Formula  Space group  Case  Functional  Remark  Average electron effective mass [m_0]
AlSe  C2/m  -  rev-vdW-DF2  -  0.42
Hf2ZrS6  C2/m  -  LDA  doubtful  0.53
CdZnW2O8  P2  +2.4% uniaxial strain along [100]  PBE  -  1.62
Mg2CdZn3O6  Cm  -  PBEsol  -  0.19